First-principles data

## PtBiSb (space group P213), (001) surface, 13.2 Å film
DFT-LDA results
workfunction: 4.61 eV

## trigonal intermetallic Ag3CuAl2 (space group P3m1), substitutional Si on the Al site (SiAl) (site 2 of 2), 1 in 8
DFT (PBEsol) results
DOS within ~0.4 eV of E_F: 0.315 states/eV per atom

## hafnium titanium platinum selenide (HfTiPt2Se8), 2D sheet
r2SCAN meta-GGA results
ionization potential: 5.72 eV

## trigonal intermetallic Co2AuCu3Sn6 (space group P312), (11-20) slab, 7.0 Å film
AM05 results
DOS within ~0.2 eV of E_F: 0.525 states/eV per atom